DFT results

crystal, case, method, remark, bond length C-H [Å], bond length C-C [Å], bond length C-Al [Å], height above the adsorbate-free surface's top heavy atom [Å]
amorphous SiO2 with 4.1 OH per nm², "C atom (in C4H10Al; bonded to 2 H, C and Al; one of 2 alike) of reacted AlEt3 (split into C4H10Al (on O) and C2H5 (on Si)), coverage 0.69 per nm²", r²SCAN+rVV10, "one small patch, and a learned potential made the glass; the surface is metastable, as it has a lower form; other products may be lower", 1.10, 1.54, 1.95, 1.8